[RPBE] diffusion of the Ti vacancy along the Σ5 (001) twist grain boundary in rock-salt TiN (remark: not checked against measurements): E_seg relative to the same defect in bulk TiN (negative = bound) = -0.87 eV
[hybrid DFT (HSE06)] diffusion of the pair of substitutional As and a vacancy on Si sites along the Σ9 (221)[1-10] symmetric tilt grain boundary in diamond-cubic Si, q = 0 (remark: not checked against measurements): Em along [11-4] = 1.57 eV
[PW6B95-D3(BJ)//ωB97X-D3(BJ)] intermediate of the gas-phase ligand exchange ScCp3 + AlCl3 → ScCp2Cl + AlCpCl2, spin singlet, original and newly formed bonds coexisting (remark: not checked against measurements): ΔH(298 K) relative to separated reactants = -150.3 kJ/mol
[optB88-vdW on rev-vdW-DF2 geometries] clean titanium (0001) surface, ordered monolayer of the carboxylic acid C11H5F17O2 (R-COOH → RCOO* + ½ H2, R = 1H,1H,2H,2H-perfluorodecyl), Γ = 2.25 molecules nm⁻², 1/cell (remark: not checked against measurements; r2SCAN+rVV10's magnetism here may be an artefact; a carboxylate has bent over, and binds through its carbon too; without spin, though the layer may be magnetic): reaction energy per molecule relative to the uncoated surface and gas-phase molecules (negative = favorable) = -6.19 eV
[PBE0-D3(BJ) on r2SCAN+rVV10 geometries] a-SiOCN containing 11 at.% H (Si40O40N18C10H14 cell), reaction Si-C + HCl → Si-Cl + H-C of one molecule with one Si-C bond, attack on Si bonded to 2 O and 2 C, cleaving one typical 1.88 Å bond to C that carries 2 H and 2 Si, at 106°, 107° and 120° to that bond (remark: the same calculation in r2SCAN+rVV10 missed its lab check on reaction energies; the glass is a bond-switching model): energy of reaction from the separated gas molecule and glass, negative when energetically favored = -0.11 eV
[r2SCAN molecular dynamics] F-modified Al(110) (4.4 F nm⁻² added to the bare surface), recoil ejection of F from the surface, single recoil event of 8.506 eV, outermost F knocked outward at 0° to the surface normal, 1 F-Al bond to the substrate, 0.90 nm² supercell at 0 K: E_kin,⊥ of the F atom at 6.01 fs = 6.80 eV, E_kin,⊥ of the F atom at 13.02 fs = 4.61 eV, E_kin,⊥ of the F atom at 20.02 fs = 3.16 eV, E_kin,⊥ of the F atom at 30.24 fs = 2.07 eV, E_kin,⊥ of the F atom at 42.34 fs = 1.53 eV, E_kin,⊥ of the F atom at 55.81 fs = 1.30 eV
[PBE0-D3(BJ) on r2SCAN+rVV10 geometries] amorphous GeSe, reaction Ge-Ge + H2O → Ge-OH + H-Ge of one molecule with one Ge-Ge bond, at one 2.59 Å bond picked for a low transition state and for a low product, with the attacked Ge bonded to 2 Se and 1 Ge, and the leaving Ge to 3 Se and 1 Ge at angles of 107°, 116° and 122° to the bond (remark: the same calculation in r2SCAN+rVV10 missed its lab check on reaction energies; a learned potential made the glass): energy of reaction from the separated gas molecule and glass, negative when energetically favored = 0.24 eV
[hybrid DFT (HSE06)] oxygen vacancy (V_O) in the vicinity of the Al2O3/Ge(001) interface, 6.0 Å into the amorphous Al2O3 from interface 1, the upper (001) face of Ge against Al2O3, total charge +1, reaction: H in the O vacancy → the vacancy + H on a nearby anion (remark: one path at one site in one model; an end point may not be fully relaxed; the path dips below its start; the path dips below its end; not checked against measurements): ΔE = E_final − E_initial = 2.01 eV
[LAK ΔSCF on r2SCAN geometries] amorphous indium gallium zinc oxide with an atomic ratio of In:Ga:Zn = 1:3:2, O atom (neighbours Ga at 1.84 Å (which has 4 O), Ga at 1.86 Å (4 O), In at 2.24 Å (5 O); 2.74 Å from the defect) at an O vacancy holding one H (charge +1; as H on metal; the missing O was bonded to 2 In and 1 Ga; nearest metals In at 1.9 Å, In at 2.1 Å, Ga at 2.8 Å, Zn at 3.3 Å and Ga at 3.4 Å) (remark: not checked against measurements; a learned potential made the glass; without the cell's charged background, about 0.2 eV higher per unit of positive charge): O 1s XPS binding energy shift vs. the mean over O atoms in the defect-free film = 0.46 eV
[r2SCAN+rVV10] SiH2Cl2 adsorbate on a GaAs(100)-(2×2) slab ending in As dimers that each hold one H atom, 0.78 intact molecules per nm² (remark: not checked against measurements): adsorption energy, defined as E(adsorbate/surface) − E(surface) − E(free adsorbate) = -0.41 eV
[r2SCAN+rVV10] bare monoclinic-phase HfO2 (001) substrate, C atom (in C3H9Si; bonded to 3 H and Si; C-Si 1.88 Å) of reacted SiHMe3 (split into C3H9Si (on Hf and O) and H (on Hf)), surface coverage 0.95 nm⁻² (remark: the surface is metastable, as it has a lower form; other products may be lower): minimum bond distance r_min(C–H) = 1.09 Å, maximum C–H bond length = 1.11 Å, perpendicular height above the outermost heavy atom of the adsorbate-free substrate = 1.6 Å
[r2SCAN+rVV10//rev-vdW-DF2] reaction Cu(P(CH3)3)(Cp)* → Cu(Cp)* + P(CH3)3* on Al-terminated θ-CuAl2(001) precovered with 15.9 Al per nm², surface cell area 1.83 nm² (remark: the same calculation in rev-vdW-DF2 missed its lab check on clean surfaces' barriers; an adsorbed state may be short-lived): energy barrier for the surface reaction from the adsorbed initial state = 0.54 eV
[LC-ωPBE-D3(BJ)/SMD//B3LYP-D4] the aqueous oxidation of the Si-H bond of Si(OSiH3)2(SiH3)-H (a cluster model of silicon's native oxide) by H2O2 with F⁻, 3 further explicit waters, etchant at 1 mol/L, its parts already together, multistep oxidation (remark: this method missed its lab check): G_rel of the reactant complex (RC) at 25 °C, with the infinitely separated reactants set to zero = 35.4 kJ/mol, first transition-state free energy with respect to infinitely separated reactants (silicon–oxygen bond formation and hydrogen transfer, 25 °C) = 52.3 kJ/mol, Gibbs energy of the addition intermediate at 25 °C measured from the isolated reactants = 47.4 kJ/mol, free energy of the second transition state (H–O bond forming, Si–H and O–O bonds breaking, hydrogen transfer) with respect to the isolated reactants at 25 °C = 108.5 kJ/mol, Gibbs free energy of the product complex relative to the separated reactants at 25 °C = -433.8 kJ/mol
[DFT (r2SCAN)] a-In-Zn-O (cation ratio In:Zn = 1:1), In atom (neighbours O at 2.11, 2.12, 2.15 and 2.15 Å; H at 1.88 Å; nearest metal In at 3.19 Å; 1.88 Å from the defect) at interstitial H (charge -1; as H on metal; nearest metals In at 1.9 Å, In at 2.0 Å, In at 2.6 Å, In at 3.2 Å and In at 3.5 Å) (remark: such values missed their lab check, which had only other elements; a learned potential made the glass; usually not the lowest form at this charge): ¹¹⁵In quadrupolar coupling constant C_Q = 185 MHz, quadrupole asymmetry parameter η = 0.13
[PBEsol on HSE06 geometries] baddeleyite (O2Zr), nearest-neighbor V_{O}–Sr_{Zr} pair, S = 1/2 center of charge +1 and roughly C1 symmetry, on the O site coordinated by 3 Zr at 2.09 Å on average (remark: this charge is never the stable one): total spin-up minus spin-down population of the O atoms = 1.02 electrons, total spin-up minus spin-down population of the Sr atoms = 0.01 electrons, total spin-up minus spin-down population of the Zr atoms = -0.03 electrons
[PBEsol on HSE06 geometries] wurtzite GaN (P63mc), Si on Ga's site next to interstitial N, charge +1, spin 1/2, about Cs symmetry, nucleus: Ga with 4 N at 1.91 to 1.94 Å, 2.6 Å from the atom with the most spin: ⁶⁹Ga nuclear quadrupole coupling eQV_zz/h = 33.7 MHz, Voronoi spin population of the atom = 0.028 electrons
[hybrid DFT (HSE06)] interstitial H near the interface of GeO2 on Ge(111), 5.8 Å into the amorphous GeO2 from interface 1, bonded to 1 O at charge +1, bonded to 1 O at charge -1 (remark: one site in one model; a metastable level; includes a wider rearrangement of the stack; the H stays a proton, with its electrons on the stack's own atoms; this method missed its lab check; includes rebonding): mass-weighted distortion ΔQ (0/-1) = 17.6 amu^½ Å
[non-spin-polarized r2SCAN+rVV10//rev-vdW-DF2] AlF2I* → AlFI* + F* step on a NiAl(100) slab (remark: the same calculation in rev-vdW-DF2 missed its lab check; these minima needn't be the lowest): forward barrier height from the neighboring reactant-side minimum to the saddle point = 0.623 eV, reverse barrier from the local minimum just after the transition state = 0.022 eV
[PBEsol on HSE06 geometries] HfZrO4 (Pc), Al on Hf's site next to Ta on Hf's site, polar orthorhombic phase, Hf and Zr in alternate (001) planes, charge -1, spin 1/2, about C1 symmetry, nucleus: Zr with 7 O at 2.08 to 2.29 Å, 3.39 Å from the atom with the most spin: Voronoi spin population of the atom = 0.024 electrons
[PBEsol on HSE06 geometries] 4H-CSi, nearest-neighbor F_{C}–B_{Si} pair, 4H polytype, charge +1, spin 1/2, on the hexagonal site of Si and the quasi-cubic site of C, about C1 symmetry, nucleus: Si with 3 C at 1.84 to 1.85 Å, with the most spin (remark: this charge is never the stable one; the isotropic part lacks core polarization): isotropic HFCC of ²⁹Si = -195 MHz, A_dip(²⁹Si) (A∥ = A_iso + 2A_dip) = -48.0 MHz
[HSE06 on r2SCAN geometries] cubic BN (F-43m) with S on 6.25% of the N sites (5.3×10²¹ cm⁻³), periodic array of neutral dopants, at the undoped r2SCAN lattice, no spin-orbit coupling (remark: not checked against measurements): EF − E_CBM of the pure host at equal electron concentration with a homogeneous compensating background charge = 1.209 eV
[DFT (r2SCAN)] Cd-substituted wurtzite ZnO (25% cation-site substitution), (0001) epitaxial film, biaxial strain of +3%, alloy modelled by one Zn36Cd12O48 SQS, spatially uniform P reversal passing through hexagonal BN-like layers (remark: not checked against measurements): ΔEsw (switching barrier) = 104.2 meV per formula unit, ΔE between final and initial polarization states, E_final − E_initial, with dopants kept on their original sites = 0.7 meV per formula unit, Psp (half the switching charge along c) = 64.7 μC/cm2
[r2SCAN+rVV10] otherwise pristine GaP(001)-2×4 in the mixed-dimer model, reaction AsH3(g) + CH3* → AsH2* + CH4(g) (exchange with a surface group; the molecule's H atom bonds to the surface group's C atom, and the rest of the molecule stays on the surface) at a surface Ga atom, H on an adjacent P, 2.36 nm² surface cell (remark: not checked against measurements; the barrier may be largely the molecule's release from another site): Ea (relative to the adsorbed state) = 1.68 eV, ETS relative to separated reactants = 1.12 eV, reverse barrier from the adsorbed products = 1.84 eV
[PBEsol on r2SCAN geometries] added Ca atom in a-Si:H (H content 10 at.%), average of the lowest-energy sites of the cells (remark: not checked against measurements; a learned potential made the glass): transition level ε(+2/0) measured from the VBM = 0.34 eV
[rev-vdW-DF2] elementary step CH3OH* → CH3* + OH* on the Ir(211) surface precovered by acetylacetonate (1.6 per nm²), 1.82 nm² cell, acac: acetylacetonate (remark: the layer has a lower arrangement that the search missed; the barrier may be too high, as the path starts above the reactants' lowest state; the search may have missed a lower arrangement of the layer): stretched C-O bond length in the TS geometry (bond breaking) = 1.85 Å, magnitude of the imaginary frequency at the transition state in the rigid-slab approximation = 591 1/cm, Bader charge on the adsorbate in the transition state (net) = -0.09 e, ΔZPE‡ (forward) = -0.14 eV
[PBEsol ΔSCF on r2SCAN+rVV10 geometries] hydroxyl-terminated beta-Ga2O3 (010) surface carrying 5.8 OH/nm² at terminal sites and 5.8 OH/nm² at bridging sites, F atom (in F5W; bonded to W; accepting an H bond from O; one of 4 alike) of the adsorbed product of the step O-H* + WF6 → O-WF5* + HF, surface coverage 0.73 nm⁻² (remark: not checked against measurements; the product may have lower forms): F 1s BE shift (reference: F attached to W in WF6 vapor) = -2.42 eV
[PBEsol ΔSCF on r2SCAN+rVV10 geometries] bare Ge(100), with buckled dimers (p(2×2)), C atom (bonded to 3 H and C) of intact adsorbed BuSH, coverage 0.78 per nm² (remark: its lab check passed, but had no case like this): C 1s BE (vs. E_vac of the adsorbate-free surface, one-point calibration to experiment) = 289.54 eV
[DFT (r2SCAN)] amorphous In-Ga-Zn oxide (In:Ga:Zn = 2:3:1), Ga atom (bonded to 4 O; 2.83 Å from the defect) at interstitial H (charge -1; as H on metal; nearest metals In at 1.8 Å, In at 2.1 Å, Ga at 2.7 Å, Ga at 2.8 Å and In at 3.2 Å) (remark: such values missed their lab check; a learned potential made the glass; the structure isn't a minimum in HSE06; usually not the lowest form at this charge; includes a lasting rearrangement of the glass): NQCC C_Q for Ga-71 = -22.2 MHz, quadrupole asymmetry parameter η = 0.77
[rev-vdW-DF2] adsorbed Si2H6 on iPr-dad-precovered (0.6 nm⁻²) Co/Si-terminated CoSi(100), 1.56 nm² cell, iPr-dad: 1,4-diisopropyl-1,4-diazabutadiene (remark: this method missed its lab check on clean surfaces; it may split as it lands): energy of adsorption (negative = exothermic) = -2.44 eV
[optB88-vdW//rev-vdW-DF2] the reaction AlH(CH3)2* → Al(CH3)2* + H* on Al-terminated Al3Ti(110) precovered with 8.6 CH3 per nm², 1.4 nm² cell (remark: this method puts whole depositions too far uphill; an adsorbed state may be short-lived; the layer rearranges into a lower form than its reference; the surface itself rearranges; the layer has a lower arrangement that the search missed; the layer is metastable): surface reaction energy ΔE, each adsorbate in its own cell = 1.95 eV
[r2SCAN-D4/SMD//B3LYP-D4] the aqueous cleavage of the Si-O bond of Si(OH)2F-OSi(OH)3 (a cluster model of SiO2) by acid hydrolysis with H3O⁺, 2 further explicit waters, etchant at 1 mol/L, associative path (remark: this method missed its lab check; in ωB97M-V/SMD it lies below a neighboring minimum, so is no barrier from that side; probably too high, as the hydronium must stay beside the bond): ΔG‡ for Si-O cleavage with H transfer via TS3 measured from the separated reactants at 25 °C = 73.3 kJ/mol
[HSE06-D3(BJ)//r2SCAN+rVV10] fluorinated alpha-Al2O3(0001), 10.2 F/nm², ligand transfer F* + AlH(CH3)2 → H* + AlF(CH3)2, which hands H to a top Al atom (originally bonded to 2 O and 2 F), 1.37 nm² surface cell (remark: not checked against measurements; the starting site has a lower form): adsorption energy of the reactant in the initial state, negative when bound = -1.86 eV, energy of the separated products relative to the separated reactants = -0.23 eV, reaction energy from the separated reactants to the adsorbed products, before desorption = -2.15 eV, desorption energy of the volatile product = 1.92 eV